{"formula": "Cr2WMoN4 (chromium tungsten molybdenum nitride)", "sg": "P-3m1", "case": "ordering with P3m1 symmetry, 18% of pairs unlike", "xc": "r2SCAN+rVV10", "remark": "doubtful: it includes the strain energy of another functional's geometry", "energy relative to the P3m1 order with 9% unlike pairs [meV/atom]": 26.41}